Simulation summary

Q: What does r2SCAN give for L12 TiIr3 (Pm-3m) (-1% biaxial strain in the (001) plane) (remark: without LO-TO splitting)?
A: The highest Γ-point phonon frequency is 218 cm⁻¹.